{"formula": "LaPt", "sg": "Cmcm", "xc": "r2SCAN", "states at the Fermi level [per eV per atom]": 0.74}
{"formula": "MgPd2Ag6", "sg": "C2/m", "xc": "r2SCAN", "states at the Fermi level [per eV per atom]": 0.27}
{"formula": "CuPtCl5", "sg": "C2/c", "xc": "r2SCAN+U+rVV10", "states at the Fermi level [per eV per atom]": 0.23}
{"formula": "BaNiBiAs", "sg": "P4/nmm", "xc": "r2SCAN+rVV10", "states at the Fermi level [per eV per atom]": 0.81}
{"formula": "Sr2Rh4SnBi3", "sg": "P-4m2", "xc": "r2SCAN", "states at the Fermi level [per eV per atom]": 0.55}
{"formula": "La4PdZn3", "sg": "P4/mmm", "xc": "r2SCAN", "states at the Fermi level [per eV per atom]": 0.87}
{"formula": "Pd5CuGe", "sg": "C2/c", "xc": "r2SCAN", "states at the Fermi level [per eV per atom]": 0.37}
{"formula": "BiScNbO6", "sg": "P42nm", "xc": "r2SCAN", "states at the Fermi level [per eV per atom]": 0.18}
{"formula": "LuAgSi", "sg": "P-62m", "xc": "r2SCAN", "states at the Fermi level [per eV per atom]": 0.13}
{"formula": "LuCuAl", "sg": "P-62m", "xc": "r2SCAN", "states at the Fermi level [per eV per atom]": 0.54}
{"formula": "Y3RhIr2In2Sn", "sg": "Amm2", "xc": "r2SCAN", "states at the Fermi level [per eV per atom]": 0.64}
{"formula": "Y2Pt3GaAl4", "sg": "P-4m2", "xc": "r2SCAN", "states at the Fermi level [per eV per atom]": 0.56}
{"formula": "MgTa2Rh3", "sg": "P4/mmm", "xc": "r2SCAN", "states at the Fermi level [per eV per atom]": 0.71}
{"formula": "Y3RhPtIn3Ge", "sg": "P-6", "xc": "r2SCAN", "states at the Fermi level [per eV per atom]": 0.44}
{"formula": "Y3Mg3RhCuAl", "sg": "P-6", "xc": "r2SCAN", "states at the Fermi level [per eV per atom]": 0.84}
{"formula": "Nb2PtSe6", "sg": "C2/m", "xc": "r2SCAN+rVV10", "states at the Fermi level [per eV per atom]": 0.34}
{"formula": "Hf2NiRh", "sg": "P21/m", "xc": "r2SCAN", "states at the Fermi level [per eV per atom]": 0.61}
{"formula": "Nb5Pd4Pt", "sg": "P4/mmm", "xc": "r2SCAN", "states at the Fermi level [per eV per atom]": 0.71}
{"formula": "Am8Sb3O8", "sg": "C2/m", "xc": "r2SCAN", "states at the Fermi level [per eV per atom]": 0.79}
{"formula": "La3PtSi3", "sg": "C2/m", "xc": "r2SCAN", "states at the Fermi level [per eV per atom]": 0.40}
{"formula": "YNb6Sn6", "sg": "P6/mmm", "xc": "r2SCAN", "states at the Fermi level [per eV per atom]": 0.17}
{"formula": "In3Ga", "sg": "Pmmn", "xc": "r2SCAN", "states at the Fermi level [per eV per atom]": 0.40}
{"formula": "Cs5Hg19", "sg": "I4/m", "xc": "r2SCAN", "states at the Fermi level [per eV per atom]": 0.36}
{"formula": "V5(PO4)2(P2O7)2", "sg": "P21/c", "xc": "r2SCAN+U", "states at the Fermi level [per eV per atom]": 0.26}
{"formula": "Ru3Ge7", "sg": "Im-3m", "xc": "r2SCAN", "states at the Fermi level [per eV per atom]": 0.42}
{"formula": "Sr2NiGe3", "sg": "Pmm2", "xc": "r2SCAN", "states at the Fermi level [per eV per atom]": 0.39}
{"formula": "Co2ZnGe2", "sg": "Pmma", "xc": "r2SCAN", "states at the Fermi level [per eV per atom]": 0.33}
{"formula": "Sc2HfN3", "sg": "P-3m1", "xc": "r2SCAN", "states at the Fermi level [per eV per atom]": 0.17}
{"formula": "HfRh5P", "sg": "P4/mmm", "xc": "r2SCAN", "states at the Fermi level [per eV per atom]": 0.52}
{"formula": "LiMgPd2In2", "sg": "P-3m1", "xc": "r2SCAN", "states at the Fermi level [per eV per atom]": 0.25}
{"formula": "Sr4CaNb3O12", "sg": "Im-3m", "xc": "r2SCAN", "states at the Fermi level [per eV per atom]": 0.28}
{"formula": "Y8Ru3Pt2", "sg": "Cmmm", "xc": "r2SCAN", "states at the Fermi level [per eV per atom]": 0.52}